{"formula": "ordered Cd₀.₇₅Zn₀.₂₅Se₀.₂₅Te₀.₇₅", "sg": "R3m, no. 160", "xc": "LDA", "hole mass (harmonic mean over directions) [m_e]": 0.148}
{"formula": "CoPt2NiSi4", "sg": "Pm", "case": "at 6 GPa", "xc": "r²SCAN", "volume [Å³/atom]": 13.0}